Computed values

PBE0-D3(BJ)//ωB97X-D3(BJ) run on gas-phase dissociative electron attachment e⁻ + GeCl2(NMe2)2 → GeCl2(NMe2)⁻ + NMe2 (remark: not checked against measurements) finished: thermochemical threshold energy at 0 K = -0.09 eV
ωB97M-V//ωB97X-D3(BJ) run on gas-phase DI channel e⁻ + SnBrI₃ → 2e⁻ + SnBrI₂⁺ + I (remark: not checked against measurements) finished: thermochemical threshold energy at 0 K = 10.11 eV
PBE0-D3(BJ)//ωB97X-D3(BJ) run on gas-phase dissociative electron attachment e⁻ + AsHPh → AsH + Ph⁻ (remark: not checked against measurements) finished: thermochemical threshold energy at 0 K = 2.17 eV
CCSD(T)//ωB97X-D3(BJ) run on the gas-phase dissociative ionization e⁻ + SiCl(NHMe) → Si(NHMe)⁺ + Cl + 2 e⁻ (remark: not checked against measurements) finished: thermochemical threshold energy at 0 K = 11.10 eV